DFT results

| Formula | System | Theory | d(Ru–OH2) [Å] |
|---|---|---|---|
| [Ru(H<sub>2</sub>O)<sub>6</sub>]²⁺ in aqueous solution | singlet state, octahedral geometry | B3LYP-D4/C-PCM with no outer waters | 2.136 |